First-principles data

[r2SCAN] Ti2TaRe2Au2 (I4/mmm), (001) surface: surface formation energy = 1.59 J m-2
[r2SCAN] GdK₃Br₆ (010) (P2₁/c): surface formation energy = 0.18 J m-2
[LDA] Al₂TiGe (001) (I4/mmm): surface formation energy = 1.51 J m-2
[r2SCAN] ZrRuPo (F-43m), (111) surface (remark: may be polar): surface formation energy = 1.43 J m-2
[r2SCAN] Dy₁₆O₂₅ (111̄) (P1): surface formation energy = 1.06 J m-2
[r2SCAN] CuScTiSe2S2 (P4122), (001) surface: surface formation energy = 0.53 J m-2
[r2SCAN+rVV10] ReRbO₄ (100) (Pnma) (remark: perhaps lowered by a distortion): surface formation energy = 0.29 J m-2
[r2SCAN] Li3Ti7Ir7Cu3Ga3Sb4 (R3), (3-1-24) surface (remark: may be polar): surface formation energy = 1.64 J m-2
[r2SCAN] Al₆IrRu₂Li₃ (101̄4) (P3̄m1): surface formation energy = 1.48 J m-2
[r2SCAN+rVV10] ZrIn₃Sc₂CuNa₄S₁₂ (112) (C2/m): surface formation energy = 0.54 J m-2
[r2SCAN] GaBeB₃O₇ (101) (Pnna): surface formation energy = 1.20 J m-2
[r2SCAN] Cu₁₂Sr₃RbO₁₆ (101) (C2/m): surface formation energy = 0.59 J m-2
[r2SCAN] InPt (201) (C2/m): surface formation energy = 1.16 J m-2
[r2SCAN] BiBO3 (R-3), (02-21) surface: surface formation energy = 0.24 J m-2
[r2SCAN] SrAg2O4 (P42/mmc), (310) surface: surface formation energy = 0.76 J m-2
[r2SCAN] Ru₂ThSi₂ (110) (Fddd): surface formation energy = 1.67 J m-2
[r2SCAN] ScTaFe4 (P-6m2), (11-23) surface: surface formation energy = 2.58 J m-2
[r2SCAN] Ag4GaTa3O12 (P21/m), (001) surface: surface formation energy = 0.83 J m-2
[r2SCAN+rVV10] Ga8Te3S5 (R3m), (10-14) surface (remark: may be polar): surface formation energy = 0.52 J m-2
[r2SCAN] Y₂Po₂O₇ (331) (Fd3̄m) (remark: perhaps lowered by a distortion): surface formation energy = 0.48 J m-2
[r2SCAN] RuGe (100) (Pm3̄m): surface formation energy = 1.36 J m-2
[r2SCAN] LaTa2O6 (C2/m), (10-1) surface: surface formation energy = 0.96 J m-2
[r2SCAN] GaLu₃Ca₂Si₂O₁₂ (110) (I4₁/acd): surface formation energy = 1.71 J m-2
[r2SCAN] Al₆Dy₅LaO₁₈ (010) (Pmc2₁): surface formation energy = 1.78 J m-2
[r2SCAN] Tl₃Pd₅ (010) (Cmcm): surface formation energy = 0.98 J m-2
[r2SCAN+rVV10] Ca7Mg2Sb2Te6 (P-3m1), (0001) surface: surface formation energy = 0.71 J m-2
[r2SCAN] Bi₂Co₂VSc (100) (I4̄2d), non-spin-polarized: surface formation energy = 1.48 J m-2
[r2SCAN] AlRu₇Ti₆ (011̄2) (R3̄): surface formation energy = 3.10 J m-2
[r2SCAN] BaPdIn2 (Cmcm), (041) surface: surface formation energy = 0.68 J m-2
[r2SCAN] AlFe₃Sc₂ (101̄2) (P6₃/mmc): surface formation energy = 1.85 J m-2
[r2SCAN] Ca₃LiSbO₆ (011̄2) (R3̄c): surface formation energy = 1.19 J m-2
[r2SCAN] Ir₂Sr₄O₉ (112̄0) (P321): surface formation energy = 0.84 J m-2